{"compound": "heavily titanium-doped 3C-SiC (F-43m, doping concentration 1.5×10²¹ cm⁻³, 3.12% C-site substitution)", "system": "neutral impurities periodically arranged on sites of 3m symmetry, undoped crystal's r2SCAN cell dimensions, no spin-orbit interaction", "method": "DFT-r2SCAN", "remark": "not checked against measurements", "calculated mean energy of the lowest impurity band in the gap (above the valence band edge) [eV]": 1.19, "calculated bottom of the lowest impurity band in the gap (above the valence band edge) [eV]": 1.02, "calculated top of the lowest impurity band in the gap (above the valence band edge) [eV]": 1.34, "filling of the lowest impurity band in the gap [%]": 100, "share on Ti of the lowest impurity band in the gap [%]": 45, "share on Ti's neighbors of the lowest impurity band in the gap [%]": 22}
{"compound": "hydroxylated hexagonal La2O3(0001), with 10.0 OH per nm²", "system": "surface O atom (bonded to H and 2 La, and to Hf of the adsorbate; level with the adsorbate-free surface's top heavy atom) beside the adsorbed product of the step O-Hf(NMe2)3* + H2O → O-Hf(NMe2)2(OH)* + HNMe2 (earlier: Hf(NMe2)4 binds at O-H and loses NMe2 as HNMe2), coverage 0.83 per nm²", "method": "r2SCAN+rVV10", "remark": "one of several forms of this termination; the surface is metastable, as it has a lower form; the product may have lower forms", "bond length O-H [Å]": 0.96, "shortest bond length O-La [Å]": 2.55, "longest bond length O-La [Å]": 2.57, "bond length O-Hf (to the adsorbate) [Å]": 2.21}
{"compound": "H3PO4-assisted hydrolysis of the Si–H bond of the silicon cluster model Si(SiH3)(OH)2-H in aqueous solution", "system": "3 additional explicit water molecules, 1 M etchant, associative mechanism", "method": "ωB97M-V/SMD//B3LYP-D4", "remark": "this method missed its lab check", "electronic energy of the reactant complex relative to the separated reactants [kJ/mol]": -50.2, "electronic energy of the first transition state relative to the separated reactants (Si-O forms and H transfer) [kJ/mol]": 24.0, "electronic energy of the intermediate relative to the separated reactants (adduct) [kJ/mol]": 22.1, "electronic energy of the second transition state relative to the separated reactants (Si-H breaks and H transfer) [kJ/mol]": 51.8, "electronic energy of the product complex relative to the separated reactants [kJ/mol]": -100.8}
{"compound": "Ti2CN", "space_group": "I41/amd, no. 141", "system": "Ti-site Li (LiTi), alloy with an ordered atomic arrangement", "method": "optB86b-vdW on r2SCAN geometries", "remark": "not checked against measurements", "solution energy (against bulk Li and bulk Ti) [eV]": 3.16}
{"compound": "4H-SiC", "system": "Ga-F pair (Ga_Si–F_i), 4H polytype, charge -1, spin 1/2, on the hexagonal site of Si, about C1 symmetry, nucleus: Si with 4 C at 1.83 to 1.89 Å, 1.83 Å from the atom with the most spin, mean of 2 alike", "method": "PBEsol on HSE06 geometries", "remark": "this charge is never the stable one; the isotropic part lacks core polarization", "isotropic ²⁹Si hyperfine coupling a [MHz]": 20.0, "axial ²⁹Si hyperfine coupling b (A∥ = a + 2b) [MHz]": -0.77}
{"compound": "SiO2 on Si0.75Ge0.25(110) strained to Si", "system": "added F atom (bonded to 1 Si at 1.59 Å; 2.1 Å into the amorphous SiO2 from the interface) at a Si dangling bond (backed by two O and one Si) with added F (charge 0; 1.7 Å into the amorphous SiO2 from the interface) in a stack", "method": "PBEsol ΔSCF on HSE06 geometries", "remark": "atoms' shifts narrowly missed their lab check; one small model of the interface", "core-level F 1s binding energy (from the valence band maximum of Si0.75Ge0.25, calibrated to one measured line) [eV]": 686.13}
{"compound": "anatase TiO2", "space_group": "I41/amd", "system": "Zn on Ti's site, net spin 1 μB at charge +1 and 0 μB at charge 0", "method": "DFT-HSE06", "remark": "the same atoms are lower as another defect; such energies were too low in their lab check", "vertical emission energy if radiative (electron capture at charge +1) [eV]": 1.25}
{"compound": "zinc-blende BAs", "system": "B-site Ba (BaB)", "method": "DFT-r2SCAN", "unpaired electrons (charge +1)": 0.0, "unpaired electrons (charge 0)": 1, "unpaired electrons (charge -1)": 0.0, "local moment on the Ba atom (charge 0, in its PAW sphere) [μB]": 0.02}
{"compound": "Si(100)-(2×1), with one Cl on each dimer atom", "system": "surface Si atom (bonded to Cl and 2 Si, and to B of the adsorbate; 1.9 Å below the adsorbate-free surface's top heavy atom) beside reacted BH3 (inserted into a surface Si-Si bond), coverage 0.85 per nm²", "method": "r2SCAN+rVV10", "remark": "other products may be lower", "bond length Si-Cl [Å]": 2.06, "bond length Si-Si [Å]": 2.34, "bond length Si-B (to the adsorbate) [Å]": 2.00}
{"compound": "amorphous In-Ga-Zn-O (In:Ga:Zn = 1:4:1)", "system": "O atom (bonded to 2 Ga and 1 Zn at 1.82 to 2.00 Å) (the higher in coupling of 2 such), pristine, quenched model 4", "method": "DFT-r2SCAN", "remark": "such values missed their lab check; a learned potential made the glass; the sign means little, as η is near 1", "quadrupole coupling C_Q of ¹⁷O [MHz]": 5.07, "field-gradient asymmetry η": 0.98}
{"compound": "the aqueous cleavage of the In-O bond of In(OH)2(H2O)-OZn(OH)(H2O)2 (a cluster model of an oxide of In, Ga, Zn or Sn, such as IGZO or ITO) by acid hydrolysis with H3O⁺", "system": "3 further explicit waters, etchant at 1 mol/L, hydrolysis", "method": "ωB97M-V/C-PCM//B3LYP-D4", "remark": "this method missed its lab check; the change with temperature is unreliable; the metal has fewer neighbors than in many solids, so may react far more easily than its film; the metal may hold too few waters; ωB97M-V's barriers on metals are below measured ones; forms with a further bridge, which can be much lower, were left out", "log10 of the Eyring rate per bond in s⁻¹ (80 °C, 1 mol/L of etchant)": 6.9, "log10 of the Eyring rate per bond in s⁻¹ (160 °C, 1 mol/L of etchant)": 7.8}
{"compound": "adsorbed N2O → adsorbed N2 + adsorbed O on Ir(111) bearing 2.5 Me-amd ligands per nm²", "system": "1.61 nm² cell, Me-amd: N,N'-dimethylacetamidinate", "method": "RPBE//rev-vdW-DF2", "activation barrier from the adsorbed reactant [eV]": 0.05, "reverse activation barrier from the separately adsorbed products [eV]": 1.99, "energy of the transition state relative to the gas-phase reactant [eV]": 0.00}